Simulation summary

| formula | symmetry | case | method | result |
|---|---|---|---|---|
| orthorhombic Ti₂CuAl | Cmmm | - | MACE-MPA-0 (machine-learned potential) | V/N 15.3 A^3/atom |
| Ni3Fe | Fm-3m | - | MACE-MPA-0 (machine-learned potential) | energy per atom referenced to the Pmmn structure 103.9 meV/atom |
| monoclinic W₆MoN₇ | Cm | uniaxially strained by -0.5% along [010] | GGA-PBE | V/N 10.3 A^3/atom |
| orthorhombic TaOS | Pmn2₁ | - | GGA-PBEsol | V/N 15.3 A^3/atom |